Computed values

[r²SCAN] Gd2Pd2In in P4/mbm: density = 9.50 g/cm³, energy above competing phases = -15 meV/atom, cohesive energy = 4.60 eV/atom, states at Fermi level = 0.51 per eV per atom
[r2SCAN+U] Ni2VO2(BO3) in P21212: density = 5.05 g/cm³, energy above competing phases = 27 meV/atom